Formula; Space group; System; Method; Remark; Volume [Å³ per atom]
Zr2Ni4GaSb; P-3m1; -2% uniaxial strain along [1-100]; MACE-MPA-0 (machine-learned potential); -; 15.3
C14H12F4Br2N2; P2_1/c; -; rVV10; doubtful: two programs disagree under rVV10; 10.9